Calculations on Rb2CaSnTe4 [I-42m] with HSE06 yield a calculated bandgap energy of 2.10 eV. With PBEsol, we obtain for MnIrCoSn [F-43m] (+1% uniaxial strain along [110]) a calculated bandgap energy of 0.00 eV. Calculations on Pd7Cd [Fm-3m] with GFN1-xTB (tight binding) yield a Voigt–Reuss–Hill shear modulus of 16.27 GPa, a VRH-averaged elastic modulus E of 46.76 GPa, an elastic constant C11 of 136.8 GPa, an elastic constant C12 of 117.2 GPa, an elastic constant C44 of 22.85 GPa and a Poisson's ratio (Voigt–Reuss–Hill average) of 0.437. Calculations on C₁₆H₁₂N₈O₂ [P1̄] with rVV10 (remark: without LO-TO splitting) yield a top zone-centre optical mode of 3129 cm-1. With MACE-MPA-0 (machine-learned potential), we obtain for potassium tantalum oxide (KTaO₂) [P6₃/mmc] a cell volume per atom of 12.9 Å³ per atom. Calculations on Bi₂CuNaO₂S₂ [P4̄m2] with r2SCAN+D3(BJ) yield a calculated density of 7.421 g cm⁻³, a mean nearest-neighbor separation of 2.418 angstrom, a lattice constant a of 3.938 angstrom, a c-axis lattice parameter of 8.666 angstrom and a mean bond length between the Na site and its 8 nearest neighbours of 2.647 angstrom. Calculations on the Fe-Pt-Zn compound FePt₄Zn [P4/mmm] ((001)-plane biaxial strain: -4.5%) with r2SCAN yield a near-Fermi-level density of states (DOS, window half-width ≈ 0.2 eV) of 0.469 states/eV per atom, a spin polarization ratio near the Fermi energy of -22.93 %, a maximum local spin moment of 3.276 μB, an atomic orbital magnetic moment (most magnetic element) of 0.048 μB, an elastic strain energy of 61.03 meV per atom and a direction-averaged in-plane stress σip (positive for tension) of -16.93 GPa. With HSE06+D3, we obtain for CO₂ (carbon dioxide) [Pbcn] (under an applied pressure of 2 GPa) a distance from carbon to the furthest atom in its first coordination sphere of 1.161 angstrom and a (V − V0)/V0 of -15.59 %.